Calculated properties

| crystal | space group | case | method | remark | result |
|---|---|---|---|---|---|
| AlTi3Si3O12N | R3, no. 146 | - | r²SCAN | - | bulk modulus 150 GPa |
| Ba4Sn3SbO12(211) surface | Im-3m, no. 229 | - | GGA-PBEsol | - | surface energy 1.06 J/m2 |
| ScTi3C4 | Pm-3m, no. 221 | - | r²SCAN | - | resistivity at 300 K 10.1 μΩ cm |
| BaZnOTe | R3m | - | rev-vdW-DF2 | - | formation energy -1.72 eV/atom |
| Ba2SrC4N2 | P2_1/c, no. 14 | - | r²SCAN | - | magnetic moment 0.00 μB/atom |
| NiCr2O7 | P2_1, no. 4 | temperature: 300 | Boltzmann equation in the hybrid HSE06 | without scattering by spins | mean lattice thermal conductivity at 300 K by the Boltzmann equation in HSE06 1.38 W/(m K); lattice thermal conductivity in its worst direction at 300 K by the Boltzmann equation in HSE06 1.13 W/(m K); ratio of the best direction's lattice thermal conductivity to the worst's at 300 K by the Boltzmann equation in HSE06 1.51 |
| Cu3Sn2Sb | P6_3/mmc, no. 194 | - | phonons alone in r²SCAN, at 300 K | - | mean free path of electrons at 300 K in r2SCAN 9.6 nm |
| Be2SnGeP4 | I-42m | - | r²SCAN | - | bulk modulus 86 GPa |
| KBiF4 | Pnma | - | HSE | - | calculated band gap 6.26 eV |
| Bi12GeO20(110) surface | I-4, no. 82 | - | r²SCAN | - | surface energy 0.53 J/m2 |
| AgAlGeSe4 | I-4 | temperature: 600, bands: hse06, carriers: holes, doping: 19 | AMSET without the carriers' screening of phonons (r²SCAN's bands fitted to HSE06's, with spin-orbit coupling) | - | Seebeck coefficient with 10¹⁹ holes per cm³ at 600 K by AMSET 576 μV/K; peak power factor with holes at 600 K by AMSET 13.1 μW/(cm K²); peak power factor with holes at 600 K by AMSET along the best axis 14.1 μW/(cm K²); ratio of the best axis's peak power factor with holes at 600 K by AMSET to the worst axis's at that doping 1.3; peak figure of merit with holes at 600 K for an assumed lattice 0.63 |
| Al2BiAs | I-42d | - | HSE06+D3 | - | formation energy -0.21 eV/atom |
| SrLaNiO4 | I4mm, no. 107 | - | r²SCAN | - | density 6.42 g/cm³; energy above competing phases 10 meV/atom; cohesive energy 5.76 eV/atom; states at Fermi level 0.07 per eV per atom |
| YTi2O5 | Pmn2_1, no. 31 | - | r²SCAN+U | - | formation energy -3.44 eV/atom |
| CsCdAlP2 | Cccm | - | r²SCANh | - | magnetic moment 0.00 μB/atom |
| Al20Si4P15 | Pmma | - | r²SCAN | - | shear modulus 46 GPa; Young's modulus 118 GPa |